Within LDA, the iron gallium selenide FeGa2Se4 (I-42m) is found to have a magnetization M of 0.00 μB per atom. the Nb-Mn-Sn compound Nb2Mn3Sn (R-3m) (using the Nb2Mn3Ge cell parameters) was studied in r2SCAN, where its magnetization M equals 0.76 μB per atom. When unstrained CrPt3 (Cu3Au type, Pm-3m) is measured, the saturation moment per atom is 0.545 μB (0 K, ordered state). Within LAK, L12 CrPt3 (under biaxial strain of +1.5% in the (001) plane, other dimensions fixed) is found to have a magnetization M of 0.85 μB per atom. the V-Pt compound VPt (Pm-3m) was studied in BLYP, where its magnetization M equals 1.12 μB per atom. Within PBEsol+U, the cesium rubidium copper oxide CsRb3Cu2O4 (Amm2) is found to have a magnetization M of 0.20 μB per atom. Within PBEsol+SOC, the Fe-Co compound FeCo5 (P-62m) is found to have a magnetization M of 1.69 μB per atom. the Fe-In compound FeIn3 (P42/mnm) (using the RuIn3 cell parameters) was studied in HSE06, where its magnetization M equals 0.70 μB per atom. the Ti-Cu compound TiCu3 (I4/mmm) (using the TiAl3 cell parameters) was studied in r2SCAN+D3(BJ), where its magnetization M equals 0.22 μB per atom. Within AM05+U+SOC, the cobalt platinum oxide CoPt3O6 (Cmmm) (2 GPa) (remark: not the ground state) is found to have a magnetization M of 0.30 μB per atom. the vanadium hafnium tungsten sulfide V2HfWS8 (Pmm2) was studied in PBEsol, where its magnetization M equals 0.11 μB per atom. Within rMS-RPBEl, the Sc-Mn-Ni-Pt compound ScMnNiPt (F-43m) is found to have a magnetization M of 1.19 μB per atom. the barium lanthanum ruthenium oxide Ba2LaRuO6 (R-3) (under uniaxial strain of +1% in the [11-20] direction) was studied in WC (remark: not the ground state), where its magnetization M equals 0.30 μB per atom. the chromium cadmium aluminum fluoride CrCdAlF6 (P312) (using the CrCdInF6 cell parameters) was studied in DD-RSH-CAM, where its magnetization M equals 0.33 μB per atom. Within WC, Ti6Zn4AlCd (C2/m) (remark: doubtful) is found to have a magnetization M of 0.12 μB per atom. the rubidium palladium copper fluoride Rb2PdCuF6 (Fm-3m) was studied in r2SCAN, where its magnetization M equals 0.10 μB per atom. CoGe4Mn2NiY2 (C222) was studied in r2SCAN+rVV10, where its magnetization M equals 0.84 μB per atom. Within r2SCAN+SOC, the Nb-Ir-Ti-Al compound NbIrTiAl (F-43m) (remark: not the ground state) is found to have a magnetization M of 0.73 μB per atom. CrAuSe4 (P2/m) was studied in HSE03, where its magnetization M equals 0.00 μB per atom. Within PBEsol, the praseodymium cobalt copper boride Pr2CoCu3B4 (C222) is found to have a magnetization M of 0.43 μB per atom. Within PBEsol, Fe5Co3 (R32) is found to have a magnetization M of 2.22 μB per atom. VPtO4 (I41md) was studied in r2SCAN (remark: not the ground state), where its magnetization M equals 0.00 μB per atom. Within PBEsol, the zinc chromium fluoride ZnCrF6 (R-3) (ε = +2.4% along [0001], all other strain components zero) is found to have a magnetization M of 0.25 μB per atom. the cobalt platinum fluoride CoPtF6 (R-3) (under biaxial strain of -1.6% in the (10-10) plane) was studied in HSE06, where its magnetization M equals 0.38 μB per atom. Within PBEsol+SOC, Co2GeLaP (I4mm) is found to have a magnetization M of 0.28 μB per atom. the Ta-Ti-Fe compound TaTiFe4 (F-43m) was studied in HSE06 (remark: doubtful), where its magnetization M equals 1.43 μB per atom. the Ba-Fe-Li compound Ba2FeLi (R3m) was studied in SCAN+rVV10, where its magnetization M equals 0.00 μB per atom. the Pt-Ni compound Pt3Ni2 (C2/m) (using the Rh3Ni2 cell parameters) was studied in HSE06 (remark: doubtful: the cell isn't fully relaxed), where its magnetization M equals 0.66 μB per atom. Within PBEsol+SOC, TaMnIrNi (Pmmm) is found to have a magnetization M of 0.62 μB per atom. the manganese sulfide MnS (I-4m2) was studied in v2-sregTM, where its magnetization M equals 0.00 μB per atom. MnO6SSr2 (Fm-3m) was studied in EV93 (remark: not the ground state), where its magnetization M equals 0.50 μB per atom. Ni2SiO4 (Fd-3m) was studied in optB88-vdW, where its magnetization M equals 0.57 μB per atom. Ni3Rh (Pm-3m) was studied in LDA (VWN), where its magnetization M equals 0.56 μB per atom.